Calculated properties

We ran RPBE on rescaled r2SCAN geometries on cleavage through a sheet of Fe on Co sites in the (111) plane of CoSi2 (space group Fm-3m) (fluorite-type structure, 2.05 Fe per nm² or 1 per 4 primitive cells of the plane, neutral cell, cut between atomic planes 1.53 Å apart, with Si outermost on both sides) (remark: not checked against measurements; may be of another magnetic state) and found that its change in the work of rigid separation from the pure host value, per iron atom is -0.06 eV, its maximum traction under rigid separation (estimated at the r2SCAN peak-traction opening) is 25.1 GPa and its estimated change in peak cohesive stress (σ_max − σ_max,pure)/σ_max,pure at the r2SCAN peak-traction opening is -0.4 %.